Calculated properties

With r2SCAN+rVV10, we obtain for a (001)-oriented surface of triclinic Ba4Si2Te5Se3 [P1] (top layer Ba, then Te, from the bulk band edges) an electron affinity of 2.2 eV.
With r2SCAN with HSE06 band edges, we obtain for H in an interstitial position in rhombohedral KPt2S3 [R-3m] a zero phonon line (electron capture at charge +1) of 1.10 eV and a relaxation energy (electron capture at charge +1) of 1.09 eV.
Calculations on a S substitutional on F in orthorhombic AgC6F5 [Cmcm] (Wyckoff position 8g (0.24, 0.4, 0.25), chemical potential limit giving the lowest defect formation energy) with r2SCAN+rVV10 with HSE06 band edges yield a formation energy with Fermi level in mid gap of 0.82 eV.
With DFT-r2SCAN, we obtain for an isolated Mg solute atom in tetragonal FeNi3 [I4/mmm] (remark: it replaces Fe; with a chemical potential of -0.24 eV for the replaced atom) a heat of solution from its element of 0.25 eV.
Calculations on a Ta substitutional on Ge in triclinic ordered GeSe0.75S0.25 [P-1] (on the 2i (0.24, 0.62, 0.62) site) with DFT-HSE06 yield a transition level above valence band (+3/+2) of 0.01 eV, a transition level below conduction band (+3/+2) of 1.46 eV, a transition level above valence band (+2/+1) of 0.39 eV, a transition level below conduction band (+2/+1) of 1.07 eV, a transition level above valence band (+1/0) of 0.75 eV and a transition level below conduction band (+1/0) of 0.72 eV.
Calculations on a Se antisite on the S site in Janus SnSeS [P3m1] with r2SCAN+rVV10 with HSE06 band edges yield a transition level above valence band (+1/0) of 0.09 eV and a transition level below conduction band (+1/0) of 1.53 eV.
With r2SCAN+rVV10 with HSE06 band edges, we obtain for a vacancy on the P sublattice in rhombohedral Ca8AsP3I4 [R-3m] (remark: further charges may be stable) a transition level above valence band (+2/+1) of 0.95 eV and a transition level below conduction band (+2/+1) of 1.32 eV.
Calculations on cubic ScHfCoIr [F-43m] with DFT-r2SCAN yield a site moments (Sc) of -0.12 μB, a site moments (Hf) of -0.13 μB, a site moments (Co) of 1.51 μB and a site moments (Ir) of 0.18 μB.
Calculations on the (010) surface of CuSnF6 [P-1] (ending in F over 2 F) with DFT-r2SCAN yield a tensile surface stress averaged over directions of 0.2 N/m.
Calculations on a (0001)-oriented surface of hexagonal TiCrP [P-62m] (top layer Ti3P, then Cr3P2) with DFT-r2SCAN yield a work function of 3.5 eV.
With r2SCAN+rVV10, we obtain for the (100) surface of Na(CH4ON2)Cl·H2O [C2] (ending in H over H and N) a tensile surface stress averaged over directions of 0.2 N/m.
Calculations on a (010)-oriented surface of orthorhombic SnS [Cmcm] (top layer Sn, then S) with r2SCAN+rVV10 yield a cleavage energy of 14.1 meV/Å² and a tensile surface stress averaged over directions of -0.1 N/m.
With r2SCAN with HSE06 band edges, we obtain for a vacancy on the Sr sublattice in tetragonal SrSnO3 a zero phonon line (electron capture at charge -1) of 2.20 eV, a relaxation energy (electron capture at charge -1) of 1.07 eV, a mean phonon energy (electron capture at charge -1) of 50 meV, a lower bound on the Huang Rhys factor (electron capture at charge -1) of 21.2, a classical barrier to nonradiative capture (electron capture at charge -1) of 0.30 eV and an emission peak if radiative (electron capture at charge -1) of 1.13 eV.
With DFT-r2SCAN, we obtain for orthorhombic Nb5B6 [Cmmm] a nearest neighbours (B–B) of 1.81 Å and a nearest neighbours (Nb–B) of 2.37 Å.
With DFT-r2SCAN, we obtain for a (10-14)-oriented surface of rhombohedral PtAgB [R-3m] (top layer B, then Pt) a work function of 5.0 eV.
With DFT-r2SCAN, we obtain for cubic RbOs2O6 [Fd-3m] a states at Fermi level with spin-orbit coupling of 0.33 per eV per atom and a cohesive energy with spin-orbit coupling of 5.06 eV/atom.